crystal & space group & case & method & mean outward shift of the defect site's first shell of neighbours [Å] & largest shift of a host atom [Å] \\
\hline
ordered LaGa$_{0.5}$Al$_{3.5}$ & P-4m2, #115 & neutral Al vacancy defect ($\mathrm{Vac_{Al}}$) (site 2 of 5), cell size N$_{atoms}$ = 30 & r²SCAN & -0.328 & 0.333 \\